DFT results

N on O's site in amorphous InGaZnO4 (charge 0, with N bonded to Ga at 1.93 Å, Zn at 1.99 Å, In at 2.17 Å) was studied in DFT (r2SCAN) (remark: a learned potential made the glass), where its atoms-in-molecules (AIM) charge on that nitrogen atom equals -1.13 e.